Simulation summary

PBEsol on HSE06 geometries run on ordered Hf₀.₅Zr₀.₅O₂ [Pc], Y replacing Zr paired with Ta replacing Hf, polar orthorhombic phase, Hf and Zr in alternate (001) planes, charge -1, spin 1/2, about C1 symmetry, nucleus: O with 1 Hf at 2.09 Å, 2 Zr at 2.17 to 2.21 Å and 1 Ta at 2.27 Å, 2.27 Å from the atom with the most spin finished: ¹⁷O Fermi contact term = 0.82 MHz, ¹⁷O anisotropic HFCC A_aniso (A∥ = A_iso + 2A_aniso) = -3.57 MHz, electric quadrupole interaction constant eQV_zz/h of O-17 = -0.67 MHz, N↑ − N↓ in the atom's Voronoi cell = 0.039 electrons
r2SCAN run on near-interface C dangling bond (Si3 backbonds) + SH, SiO₂ on polar 4H-SiC, 1.0 Å into the 4H-SiC from its (0001̄) carbon-face interface with SiO₂ (interface 2) (remark: one site in one model; one charge is only metastable; a lower structure may be missing; a nearby site is lower; a lower state of another sort isn't counted; its depth differs with its charge; the same calculation in HSE06 missed its lab check) finished: Fermi level above the 4H-SiC VBM at which charge states +1 and 0 have equal formation energy = -0.03 eV
r2SCAN ΔSCF run on a-InGaZnO (In:Ga:Zn = 10:1:1), Ga atom (neighbours O at 1.82, 1.83, 1.84 and 1.90 Å; nearest metal In at 3.28 Å), quenched sample no. 5, free of defects (remark: not checked against measurements; a learned potential made the glass) finished: EB(Ga 2p) − ⟨EB(Ga 2p, defect-free film)⟩ = -0.33 eV
r2SCAN run on Pb-doped GaN (P63mc, 2.78% of Ga sites substituted, 1.2×10²¹ cm⁻³), periodically doped with neutral impurities, r2SCAN cell parameters from before doping, excluding SOC (remark: not checked against measurements; its carriers are neither clearly free nor bound) finished: calculated centroid of the majority-spin Pb s-derived in-gap level, measured from the valence band maximum = 2.07 eV, calculated majority-spin Pb s in-gap band minimum relative to the VBM = 1.87 eV, calculated top of the spin-majority Pb s states within the gap relative to the valence band maximum = 2.13 eV, percent occupancy of the majority-spin Pb s level in the forbidden gap = 97 %, fraction of the majority-spin Pb s in-gap state localized on Pb = 31 %
PBE0-D3(BJ)//ωB97X-D3(BJ) run on gas-phase reaction Ru(C2H5)Cp(CO)2 + Si(OH)2(OSiH3)2 → Ru(OSi(OH)(OSiH3)2)Cp(CO)2 + C2H6, second reactant: a molecular model of a geminal silanol; surface modeled: silica (remark: not checked against measurements; DFT didn't confirm the whole path) finished: ΔHTS (298 K, singlet, step 1 of 2, vs. separated reactants) = 117.7 kJ mol⁻¹
transition-state theory with Eckart tunneling on PBE0-D3(BJ)//ωB97X-D3(BJ) run on ligand-exchange pathway from SiBr₄ + BCl₃ to SiBr₃Cl + BBrCl₂ in the gas phase (remark: not checked against measurements) finished: log10(k∞/cm³ molecule⁻¹ s⁻¹) at 100 °C = -33.0, log10(k∞/cm³ molecule⁻¹ s⁻¹) at 200 °C = -29.1, log10(k∞/cm³ molecule⁻¹ s⁻¹) at 300 °C = -26.6, log10(k∞/cm³ molecule⁻¹ s⁻¹) at 400 °C = -24.7
r2SCAN run on ZrSiO4 [I41/amd], P on Si's site next to interstitial H, charge -2, C1 symmetry, local vibrational mode: the highest of 2, mainly a stretch of P-H (remark: the structure may be metastable in r2SCAN) finished: fractional contribution of the defect's hydrogen atom to the kinetic energy of the mode = 0.97, fractional contribution to the mode kinetic energy from a P neighbour 1.39 Å away from the H of the defect = 0.03, polar angle θ of the displacement relative to c (defect H) = 54 degrees
r2SCAN + T-matrix and Boltzmann transport run on Si, Mn substitutional, defect charge +1, spin moment 2 μB, concentration 1·10²⁰ cm⁻³, neglecting scattering by free electrons and holes (remark: this method missed its lab check on dopants that give free carriers; leaves out scattering by the defect's spin or reorientation) finished: κL reduction at 300 K = 54 %, extra thermal resistivity at T = 300 K = 7.1 m K/kW
optB88-vdW//rev-vdW-DF2 run on F transfer from adsorbed SiF₃ to the Mo/Si-terminated tetragonal MoSi₂(110) surface to give SiF₂* and F* (remark: not checked against measurements) finished: reaction energy with each species adsorbed separately = 0.65 eV
rev-vdW-DF2 run on saddle-point configuration for an inward Cl hop at the Mo(111) surface, Cl at 1.9 atoms/nm², between the most stable on-surface site and the most stable site in the 2.15–4.3 Å subsurface region (remark: the saddle leads to a state with a displaced host atom) finished: vibrational wavenumber of Cl in the frozen host (lower of two modes normal to the path) = 329 cm⁻¹, Cl vib. freq. (fixed host, higher of 2 modes ⊥ to path) = 477 cm⁻¹
r2SCAN on r2SCAN+rVV10 geometries run on bare α-Al2O3(0001), O atom (bonded to C and Ti) of intact adsorbed Ti(OMe)4, coverage 0.73 per nm² finished: Bader atomic charge q(O) in the electronic ground state = -1.10 e, Bader charge of O with the core hole (hole charge included) = -0.69 e, Bader electrons gained by the adsorbate upon core-hole creation (overestimates the charge transfer) = 0.29
harmonic transition-state theory on rev-vdW-DF2 run on HCl* + * → Cl* + H* on Al/Ru-terminated RuAl(110), with * a surface site (remark: this method missed its lab check on barriers; the saddle is mainly another motion than the bond's breaking) finished: log10(k1/s⁻¹), forward step, T = 200 °C = 12.9, log10(k1/s⁻¹), forward step, T = 300 °C = 12.9, log10(k1/s⁻¹), forward step, T = 400 °C = 12.9, log10 of the reverse rate constant in s⁻¹ at 300 °C, per site at unit coverages = -0.6, log10 of the reactive uptake coefficient per gas-surface collision at T = 300 °C = 0.0
r2SCAN+rVV10 run on amorphous SiO₂ surface bearing 4.1 Si-CH₃ groups per square nanometer, etch step (*O)2Si(CH3)2 + HF(g) + H2O(g) → (*O)2SiF(CH3) + CH4(g) + H2O(g) (HF replacing CH3, with H2O as the proton's relay), at the silicon atom that originally has 1.64 and 1.65 Å Si-O bonds and 1.84 and 1.85 Å Si-C bonds, losing the 1.85 Å bond, 1.45 nm² per cell (remark: this method missed its lab check on barriers; may include the release of crowding strain; one patch of a glass that a learned potential made; one site of one small amorphous model) finished: E(TS) − E(adsorbed reactants) = 2.06 eV
r2SCAN molecular dynamics run on GaN [P6₃mc], Ga recoil, wurtzite (B4), 4-fold coordinated by N, 192-atom box at 0 K, initial momentum tilted about 3° from [0001̄] and 69° from the bond vector toward a neighbor, with the N atom 3.2 Å ahead lying 0.2 Å off the recoil axis, one simulation with 51.4 eV transferred to the struck atom finished: ΔE_pot at 57.84 fs (relative to the pristine crystal) = 30.15 eV, ΔE_pot at 87.29 fs (relative to the pristine crystal) = 35.43 eV, ΔE_pot at 129.34 fs (relative to the pristine crystal) = 40.73 eV, ΔE_pot at 194.68 fs (relative to the pristine crystal) = 23.18 eV, ΔE_pot at 289.07 fs (relative to the pristine crystal) = 24.74 eV, ΔE_pot at 434.8 fs (relative to the pristine crystal) = 21.95 eV
HSE06 on r2SCAN geometries run on heavily Mg-doped 4H-SiC (P6_3mc) with 6.25% substitution on the C sublattice (3.0×10²¹ cm⁻³), periodic array of neutral dopants, site beside 4 Si (quasi-cubic), at the undoped r2SCAN lattice, site symmetry 1, no spin-orbit coupling (remark: not checked against measurements; the structure may be peculiar to so small a cell; another form is close in energy, and other methods may prefer it; the conduction band edge is ill-defined) finished: energy shift on doping of the lowest component of the split conduction band minimum = -0.797 eV, spectral weight of the lowest level of the split conduction band edge = 8 %, shift with doping of the next-to-lowest level of the split conduction band minimum (CBM) = -0.157 eV, spectral weight carried by the second-lowest level arising from the conduction-band-edge splitting = 23 %, energy shift upon doping of the third-lowest level of the split conduction band minimum = -0.071 eV, spectral weight of the third-lowest CBM-derived level = 13 %
r2SCAN-D4//ωB97X-D3(BJ) run on gas-phase formation of Si(CH₃)₃(OCH₂CH₃) and HCl from SiCl(CH₃)₃ and CH₃CH₂OH by protonolysis (remark: the same calculation in ωB97M-V missed its lab check on activation energies) finished: H(TS) − H(separated reactants) at 298 K on the singlet (S = 0) surface = 86.1 kJ mol⁻¹